DFT results

β-Si3N4(0001) with 6.0 NH2 and 6.0 NH per nm², reaction N-H* + BEt3 → N-BEt2* + C2H6 (first ligand exchange), 1.50 nm² cell
functional: rev-vdW-DF2//r²SCAN+rVV10
remark: not checked against measurements
ΔE_ads of the pre-reaction complex (negative when bound): -0.89 eV
energy of the separated products relative to the separated reactants: -1.47 eV
energy change on going from infinitely separated reactants to surface-bound products, before any desorb: -1.66 eV
energy of desorption of the volatile reaction product: 0.20 eV

β-PbF2(111) slab, ligand transfer F* + AlCl(CH3)2 → Cl* + AlF(CH3)2, which hands Cl to a top Pb atom (originally bonded to 7 F), A = 1.35 nm² per surface cell
functional: r²SCAN+rVV10
remark: not checked against measurements
ΔE_ads before reaction (negative if bound): -2.37 eV

bare GaP(001)(2×4) mixed-dimer surface, reaction CBr4(g) → CBr3* + Br* (dissociative adsorption; CBr3 goes to the P atom and Br to the Ga atom) at the two atoms of one dimer (bare Ga and bare P), lateral cell area of 2.36 nm²
functional: r²SCAN+rVV10
remark: not checked against measurements
adsorption energy of the reactant before it reacts (negative values mean binding): -0.77 eV
product energy referenced to the separated reactants: -2.75 eV

α-cristobalite SiO2(101) slab with 4.9 single Si–OH groups per square nanometer of surface, reaction O-AlMe(OiPr)* + NH3 → O-AlMe(NH2)* + iPrOH (co-reactant's ligand exchange; following O-H* + AlMe2(OiPr) → O-AlMe(OiPr)* + CH4; the grafted Al is bonded to one O and one OH of the surface), lateral cell size 1.63 nm²
functional: HSE06-D3(BJ)//r²SCAN+rVV10 with a ωB97M-V cluster correction
remark: not checked against measurements; includes a rearrangement of the surface
ΔE_ads of the pre-reaction complex (negative when bound): -0.79 eV

amorphous-state GaF3, ligand transfer F* + SiCl4 → Cl* + SiFCl3, which hands Cl to a top Ga atom (originally bonded to 5 F), A = 1.39 nm² per surface cell
functional: HSE06-D3(BJ)//r²SCAN+rVV10
remark: not checked against measurements; one site of one small amorphous model
ΔE_ads before reaction (negative if bound): -0.58 eV
net reaction energy including product desorption, relative to the separated reactants: -0.89 eV
E(adsorbed products) − E(separated reactants): -1.36 eV
energy to desorb the gaseous product: 0.47 eV

hydroxylated m-HfO2(001) surface with 7.6 nm⁻² of bridging OH, reaction O-Zr(C5H5)(NMe2)2* + H2O → O-Zr(C5H5)(NMe2)(OH)* + HNMe2 (co-reactant's ligand exchange; following O-H* + ZrCp(NMe2)3 → O-Zr(C5H5)(NMe2)2* + HNMe2; the grafted Zr is bonded to two O and one OH of the surface), lateral cell size 1.06 nm²
functional: r²SCAN+rVV10
remark: not checked against measurements
ΔE_ads of the pre-reaction complex (negative when bound): -1.00 eV
energy of the separated products relative to the separated reactants: -0.41 eV
ΔE_rxn (separated reactants → separated products, best site found): -1.25 eV
energy change on going from infinitely separated reactants to surface-bound products, before any desorb: -1.27 eV
energy of desorption of the volatile reaction product: 0.86 eV

(100)-oriented Si0.5Ge0.5 with a 2×1 surface whose dimer atoms each carry one H, etch step (*Ge)2(*SiH)Ge• + COF2(g) → (*Ge)2(*SiH)GeF + COF(g) (the dangling bond taking F from COF2), 1.22 nm² slab model
functional: RPBE//r²SCAN+rVV10
remark: not checked against measurements; one random arrangement of the alloy
ΔE_ads prior to reaction (< 0 when bound): 0.18 eV
energy of the separated products relative to the separated reactants: 0.44 eV
final-state energy relative to the separated reactants (products still adsorbed): 0.64 eV
E_des of the gaseous product: -0.20 eV

Si(111) with H termination away from the reaction site, reaction Si3H8(g) → Si2H5* + SiH3* (dissociative adsorption) at two neighbouring top atoms (bare Si and bare Si), lateral cell area of 1.15 nm²
functional: RPBE//r²SCAN+rVV10
remark: not checked against measurements
adsorption energy of the reactant before it reacts (negative values mean binding): 0.16 eV
product energy referenced to the separated reactants: -1.93 eV

amorphous Si2N2O with 1.7 NH2, 3.4 OH and 3.4 NH per nm², etch step (*NH)2(*O)Si(OH) + H2O(g) → (*NH)(*O)Si(OH)2 + *NH2 (H2O breaking the Si-N back bond, with a neighbouring group of the surface as the proton's relay), at the Si that starts bonded to O at 1.62, O at 1.66, N at 1.70 and N at 1.73 Å, whose 1.73 Å bond breaks, 1.18 nm² cell
functional: rev-vdW-DF2//r²SCAN+rVV10
remark: not checked against measurements; one patch of a glass that a learned potential made; one site of one small amorphous model; the surface is metastable, as it has a lower form
ΔE_ads prior to reaction (< 0 when bound): -0.68 eV
reaction energy ΔE at the best site identified (product minus isolated reactants): -0.85 eV

clean (111) surface of nickel, etch step HF(g) → F (on 3 Ni) + H (on 3 Ni) (HF breaking its H-F bond), A = 0.83 nm² per surface cell
functional: RPBE//r²SCAN+rVV10
remark: not checked against measurements
ΔE_ads before reaction (negative if bound): 0.13 eV
energy of reaction, separated reactants to product: -0.14 eV

clean Si(001)-2×1, reaction SiH2Cl2(g) → SiHCl2* + H* (dissociative adsorption; SiHCl2 goes to the Sb atom and H to the Si atom) at the two atoms of one dimer (bare Si and bare Sb), 2.36 nm² cell
functional: HSE06-D3(BJ)//r²SCAN+rVV10
remark: not checked against measurements; a bare dimer is flat rather than buckled in some state
adsorption energy of the reactant before it reacts (negative values mean binding): -0.66 eV
ΔE_rxn from the separated reactants to the product, at the most favourable site found: -1.07 eV

otherwise H-saturated Ge(001)(2×1), reaction Si2H6(g) → SiH3* + SiH3* (dissociative adsorption; SiH3 goes to the Ge atom and SiH3 to the Ga atom) at the two atoms of one dimer (bare Ge and bare Ga), lateral cell area of 2.56 nm²
functional: HSE06-D3(BJ)//r²SCAN+rVV10 with a ωB97M-V cluster correction
remark: not checked against measurements
adsorption energy of the reactant before it reacts (negative values mean binding): -0.50 eV

bare AlN(10-10), etch step *AlCl2 + Cl2(g) → *AlCl2-Cl + Cl (on 1 Al and 1 N), where Cl is shared with Al (Cl2 splitting its Cl-Cl bond; once the site has reacted with 2 Cl2), 0.93 nm² cell
functional: ωB97M-V//r²SCAN+rVV10
remark: not checked against measurements
ΔE_ads before reaction (negative if bound): -0.61 eV

hydroxylated β-Ga2O3(010), with 5.8 terminal OH and 5.8 bridging OH per nm², reaction O-Ga(NMe2)2* + H2O → O-Ga(NMe2)(OH)* + HNMe2 (co-reactant's ligand exchange; following O-H* + Ga(NMe2)3 → O-Ga(NMe2)2* + HNMe2; the grafted Ga is bonded to one O and one OH of the surface), 1.37 nm² cell
functional: rev-vdW-DF2//r²SCAN+rVV10
remark: not checked against measurements
adsorption energy of the reactant before it reacts (negative values mean binding): -0.80 eV
reaction energy ΔE, separated reactants → separated products, at the most favorable site found: -0.52 eV
reaction energy excluding product desorption (separated reactants to adsorbed products): -0.71 eV

clean (001) surface of anatase TiO2, etch step *Ti + *OH + HCl(g) → *Ti-Cl + H2O(g) (HCl turning OH into H2O; once the site has reacted with 1 HCl), A = 1.28 nm² per surface cell
functional: rev-vdW-DF2//r²SCAN+rVV10
remark: not checked against measurements; the surface is metastable, as it has a lower form
ΔE_ads before reaction (negative if bound): -0.27 eV

fluorinated α-Al2O3(0001), with 15.3 F per nm², ligand transfer F* + Al(C2H5)3 → C2H5* + AlF(C2H5)2, which hands C2H5 to a top Al atom (originally bonded to 3 O and 3 F), 1.37 nm² cell
functional: ωB97M-V//r²SCAN+rVV10
remark: not checked against measurements
ΔE_ads before reaction (negative if bound): -0.62 eV
reaction energy from the separated reactants to the separated products, in the surface's lowest form found: 0.95 eV

bare (10-10) surface of wurtzite ZnO, etch step CH2F2(g) → CH2F (on 1 O and 1 Zn) + F (on 1 Zn), with the surface's Zn-O formed, and Zn-O parted (CH2F2 breaking its C-F bond), 1.34 nm² slab model
functional: rev-vdW-DF2//r²SCAN+rVV10
remark: not checked against measurements
ΔE_ads prior to reaction (< 0 when bound): -0.52 eV
relative energy of the product (separated reactants = 0): -1.38 eV

3C-SiC(001)-2×1 with H on all other surface sites, reaction GeH4(g) → GeH3* + H* (dissociative adsorption) at the two atoms of one dimer (bare Si and bare Si), lateral cell area of 1.52 nm²
functional: r²SCAN+rVV10
remark: not checked against measurements
adsorption energy of the reactant before it reacts (negative values mean binding): -0.53 eV
product energy referenced to the separated reactants: -3.22 eV

bare Ge(100) showing the p(2×2) buckled-dimer structure, reaction Ti(NMe2)4 → Ti(NMe2)3* + NMe2* (dissociative adsorption), lateral cell area of 1.28 nm²
functional: r²SCAN+rVV10
remark: not checked against measurements; a more strongly bound state lies off this path
adsorption energy of the reactant before it reacts (negative values mean binding): -1.82 eV

LaF3(0001), ligand transfer F* + NbCl5 → Cl* + NbFCl4, which hands Cl to a top La atom (originally bonded to 9 F), A = 1.33 nm² per surface cell
functional: rev-vdW-DF2//r²SCAN+rVV10
remark: not checked against measurements
ΔE_ads before reaction (negative if bound): -1.42 eV
net reaction energy including product desorption, relative to the separated reactants: -0.32 eV
E(adsorbed products) − E(separated reactants): -0.63 eV
energy to desorb the gaseous product: 0.30 eV

TiN(111) with a complete O layer at the next N layer's sites and H on 1/3 of the O, reaction O-H* + ZnEt2 → O-ZnEt* + C2H6 (first ligand exchange), lateral cell area of 0.93 nm²
functional: RPBE//r²SCAN+rVV10
remark: not checked against measurements
adsorption energy of the reactant before it reacts (negative values mean binding): 0.35 eV
overall reaction energy, from separated reactants to separated products: -1.11 eV
reaction energy ΔE, separated reactants → separated products, at the most favorable site found: -1.11 eV
reaction energy excluding product desorption (separated reactants to adsorbed products): -0.94 eV
desorption energy of the volatile product: -0.17 eV

MgF2(110), ligand transfer F* + GeCl4 → Cl* + GeFCl3, which hands Cl to a top Mg atom (originally bonded to 5 F), A = 1.58 nm² per surface cell
functional: ωB97M-V//r²SCAN+rVV10
remark: not checked against measurements
ΔE_ads before reaction (negative if bound): -0.75 eV

Ge(001)-(2×1)-H surface, reaction SnH4(g) + H* → SnH3* + H2(g) (exchange with a surface group; the two bonds swap partners) at a surface Sn atom next to Ge, lateral cell area of 2.56 nm²
functional: rev-vdW-DF2//r²SCAN+rVV10
remark: not checked against measurements
adsorption energy of the reactant before it reacts (negative values mean binding): -0.21 eV
overall reaction energy, from separated reactants to separated products: -0.85 eV
reaction energy excluding product desorption (separated reactants to adsorbed products): -0.89 eV
desorption energy of the volatile product: 0.04 eV

GaN (10-10) surface, otherwise clean, reaction NH3(g) + CH3* → NH2* + CH4(g) (exchange with a surface group; the molecule's H atom bonds to the surface group's C atom, and the rest of the molecule stays on the surface) at a surface Ga atom, N-H at a neighbouring site, 1.32 nm² periodic surface cell
functional: RPBE//r²SCAN+rVV10
remark: not checked against measurements
adsorption energy of the reactant before it reacts (negative values mean binding): -0.99 eV
overall reaction energy, from separated reactants to separated products: -0.40 eV
reaction energy excluding product desorption (separated reactants to adsorbed products): -0.24 eV
desorption energy of the volatile product: -0.16 eV

amorphous-state HfOF2, ligand transfer F* + SiCl2(CH3)2 → Cl* + SiFCl(CH3)2, which hands Cl to a top Hf atom (originally bonded to 6 F), A = 1.39 nm² per surface cell
functional: HSE06-D3(BJ)//r²SCAN+rVV10
remark: not checked against measurements; one site of one small amorphous model
ΔE_ads before reaction (negative if bound): -0.92 eV
net reaction energy including product desorption, relative to the separated reactants: -0.21 eV
E(adsorbed products) − E(separated reactants): -0.75 eV
energy to desorb the gaseous product: 0.54 eV

clean tetragonal SrTiO3(001) with TiO2 as the outermost layer, etch step CHF3(g) → CHF2 (on 1 O and 1 Ti) + F (on 1 Ti) (CHF3 breaking its C-F bond), A = 1.21 nm² per surface cell
functional: HSE06-D3(BJ)//r²SCAN+rVV10
remark: not checked against measurements
ΔE_ads before reaction (negative if bound): -0.56 eV
energy of reaction, separated reactants to product: -2.29 eV

adsorbate-free Rh(111), reaction SiCl4 → SiCl3* + Cl* (dissociative adsorption), lateral cell area of 0.99 nm²
functional: RPBE//r²SCAN+rVV10
remark: not checked against measurements; its electronic state is in doubt; r2SCAN+rVV10's magnetism here may be an artefact
adsorption energy of the reactant before it reacts (negative values mean binding): 0.69 eV
product energy referenced to the separated reactants: -0.55 eV
ΔE_rxn from the separated reactants to the product, at the most favourable site found: -0.68 eV